[r2SCAN+rVV10] La3AlS6 (space group No. 36): ⟨V_Bader⟩(La) = 21.2 Å^3, ⟨V_Bader⟩(Al) = 5.4 Å^3, ⟨V_Bader⟩(S) = 31.6 Å^3
[DFT (r2SCAN)] Ca2Pd3As (space group No. 166): ⟨V_Bader⟩(Ca) = 13.5 Å^3, ⟨V_Bader⟩(Pd) = 21.5 Å^3, ⟨V_Bader⟩(As) = 21.1 Å^3
[DFT (r2SCAN)] Mo3PtCuN (space group P213): ⟨V_Bader⟩(Mo) = 12.9 Å^3, ⟨V_Bader⟩(Pt) = 18.6 Å^3, ⟨V_Bader⟩(Cu) = 11.2 Å^3, ⟨V_Bader⟩(N) = 8.6 Å^3
[r2SCAN+rVV10] Ag4Br2Cl5 (space group No. 2): ⟨V_Bader⟩(Ag) = 18.8 Å^3, ⟨V_Bader⟩(Br) = 30.4 Å^3, ⟨V_Bader⟩(Cl) = 27.4 Å^3
[DFT (r2SCAN)] RhBiAs (space group No. 14): ⟨V_Bader⟩(Rh) = 17.9 Å^3, ⟨V_Bader⟩(Bi) = 24.9 Å^3, ⟨V_Bader⟩(As) = 20.2 Å^3
[DFT (r2SCAN)] Pd2TaAl (space group P4/mmm): ⟨V_Bader⟩(Pd) = 19.5 Å^3, ⟨V_Bader⟩(Ta) = 15.2 Å^3, ⟨V_Bader⟩(Al) = 6.0 Å^3
[DFT (r2SCAN)] Sc4IrCl4 (space group No. 15): ⟨V_Bader⟩(Sc) = 11.7 Å^3, ⟨V_Bader⟩(Ir) = 35.6 Å^3, ⟨V_Bader⟩(Cl) = 27.7 Å^3
[r2SCAN+rVV10] C18H13Cl2NO2 (space group No. 2): ⟨V_Bader⟩(C) = 9.8 Å^3, ⟨V_Bader⟩(H) = 6.5 Å^3, ⟨V_Bader⟩(O) = 16.1 Å^3, ⟨V_Bader⟩(N) = 15.4 Å^3, ⟨V_Bader⟩(Cl) = 30.9 Å^3
[r2SCAN+rVV10] K4LiPa3Se8 (space group No. 166): ⟨V_Bader⟩(K) = 21.3 Å^3, ⟨V_Bader⟩(Li) = 4.3 Å^3, ⟨V_Bader⟩(Pa) = 21.8 Å^3, ⟨V_Bader⟩(Se) = 38.6 Å^3
[DFT (r2SCAN)] Y2PtIn (space group No. 123): ⟨V_Bader⟩(Y) = 16.2 Å^3, ⟨V_Bader⟩(Pt) = 29.7 Å^3, ⟨V_Bader⟩(In) = 33.8 Å^3
[DFT (r2SCAN)] VCrRh (space group No. 129): ⟨V_Bader⟩(V) = 10.1 Å^3, ⟨V_Bader⟩(Cr) = 12.9 Å^3, ⟨V_Bader⟩(Rh) = 17.0 Å^3
[DFT (r2SCAN)] Co2Ta9S6 (space group No. 189): ⟨V_Bader⟩(Co) = 15.0 Å^3, ⟨V_Bader⟩(Ta) = 14.7 Å^3, ⟨V_Bader⟩(S) = 22.0 Å^3
[DFT (r2SCAN)] Sc2PtAu6 (space group No. 12): ⟨V_Bader⟩(Sc) = 10.0 Å^3, ⟨V_Bader⟩(Pt) = 20.0 Å^3, ⟨V_Bader⟩(Au) = 19.8 Å^3
[r2SCAN+rVV10] Cs2CuRuCl6 (space group No. 164): ⟨V_Bader⟩(Cs) = 35.0 Å^3, ⟨V_Bader⟩(Cu) = 11.3 Å^3, ⟨V_Bader⟩(Ru) = 13.3 Å^3, ⟨V_Bader⟩(Cl) = 27.0 Å^3
[r2SCAN+U] Tl3BaMn2F9 (space group P-3m1): ⟨V_Bader⟩(Tl) = 29.6 Å^3, ⟨V_Bader⟩(Ba) = 25.7 Å^3, ⟨V_Bader⟩(Mn) = 9.7 Å^3, ⟨V_Bader⟩(F) = 15.3 Å^3
[DFT (r2SCAN)] LiWPt6 (space group No. 123): ⟨V_Bader⟩(Li) = 3.0 Å^3, ⟨V_Bader⟩(W) = 12.2 Å^3, ⟨V_Bader⟩(Pt) = 17.2 Å^3
[DFT (r2SCAN)] La2Ni3Ru (space group No. 166): ⟨V_Bader⟩(La) = 19.3 Å^3, ⟨V_Bader⟩(Ni) = 14.5 Å^3, ⟨V_Bader⟩(Ru) = 18.6 Å^3
[r2SCAN+U] Mn2PaO6 (space group No. 139): ⟨V_Bader⟩(Mn) = 6.9 Å^3, ⟨V_Bader⟩(Pa) = 14.9 Å^3, ⟨V_Bader⟩(O) = 11.3 Å^3
[r2SCAN+U] CaMoSbO6 (space group No. 15): ⟨V_Bader⟩(Ca) = 12.6 Å^3, ⟨V_Bader⟩(Mo) = 9.5 Å^3, ⟨V_Bader⟩(Sb) = 9.1 Å^3, ⟨V_Bader⟩(O) = 14.8 Å^3
[r2SCAN+U] orthorhombic EuMnO3: ⟨V_Bader⟩(Eu) = 15.0 Å^3, ⟨V_Bader⟩(Mn) = 7.1 Å^3, ⟨V_Bader⟩(O) = 11.6 Å^3
[DFT (r2SCAN)] KCoVS3 (space group No. 11): ⟨V_Bader⟩(K) = 20.5 Å^3, ⟨V_Bader⟩(Co) = 11.2 Å^3, ⟨V_Bader⟩(V) = 9.3 Å^3, ⟨V_Bader⟩(S) = 26.0 Å^3
[r2SCAN+rVV10] Tl3LaSb2Te6 (space group No. 12): ⟨V_Bader⟩(Tl) = 32.0 Å^3, ⟨V_Bader⟩(La) = 24.0 Å^3, ⟨V_Bader⟩(Sb) = 25.7 Å^3, ⟨V_Bader⟩(Te) = 41.0 Å^3
[DFT (r2SCAN)] Zr4ZnSb (space group No. 124): ⟨V_Bader⟩(Zr) = 20.0 Å^3, ⟨V_Bader⟩(Zn) = 21.6 Å^3, ⟨V_Bader⟩(Sb) = 27.1 Å^3
[DFT (r2SCAN)] La3Ni3Ge (space group C2/m): ⟨V_Bader⟩(La) = 24.2 Å^3, ⟨V_Bader⟩(Ni) = 20.2 Å^3, ⟨V_Bader⟩(Ge) = 19.9 Å^3
[DFT (r2SCAN)] YZrAg4 (space group P4/mmm): ⟨V_Bader⟩(Y) = 15.5 Å^3, ⟨V_Bader⟩(Zr) = 15.7 Å^3, ⟨V_Bader⟩(Ag) = 22.2 Å^3
[DFT (r2SCAN)] Bi2Ti3(PO4)6 (space group No. 146): ⟨V_Bader⟩(Bi) = 20.2 Å^3, ⟨V_Bader⟩(Ti) = 7.0 Å^3, ⟨V_Bader⟩(P) = 2.8 Å^3, ⟨V_Bader⟩(O) = 15.7 Å^3
[r2SCAN+rVV10] GdTa6Cl18 (space group R-3): ⟨V_Bader⟩(Gd) = 16.3 Å^3, ⟨V_Bader⟩(Ta) = 13.6 Å^3, ⟨V_Bader⟩(Cl) = 27.4 Å^3
[DFT (r2SCAN)] La4YSc3Se8 (space group No. 166): ⟨V_Bader⟩(La) = 23.9 Å^3, ⟨V_Bader⟩(Y) = 15.5 Å^3, ⟨V_Bader⟩(Sc) = 11.9 Å^3, ⟨V_Bader⟩(Se) = 31.0 Å^3
[DFT (r2SCAN)] MgMnSnS4 (space group Imma): ⟨V_Bader⟩(Mg) = 6.6 Å^3, ⟨V_Bader⟩(Mn) = 11.4 Å^3, ⟨V_Bader⟩(Sn) = 14.7 Å^3, ⟨V_Bader⟩(S) = 29.5 Å^3
[DFT (r2SCAN)] Ca2BiTaO6 (space group P21/m): ⟨V_Bader⟩(Ca) = 12.0 Å^3, ⟨V_Bader⟩(Bi) = 17.3 Å^3, ⟨V_Bader⟩(Ta) = 9.3 Å^3, ⟨V_Bader⟩(O) = 14.3 Å^3
[r2SCAN+rVV10] Rb2U2PuTe6 (space group No. 12): ⟨V_Bader⟩(Rb) = 30.7 Å^3, ⟨V_Bader⟩(U) = 23.7 Å^3, ⟨V_Bader⟩(Pu) = 23.6 Å^3, ⟨V_Bader⟩(Te) = 50.2 Å^3
[DFT (r2SCAN)] Er5Ni3Al3Ge4 (space group No. 59): ⟨V_Bader⟩(Er) = 15.7 Å^3, ⟨V_Bader⟩(Ni) = 18.1 Å^3, ⟨V_Bader⟩(Al) = 13.6 Å^3, ⟨V_Bader⟩(Ge) = 23.9 Å^3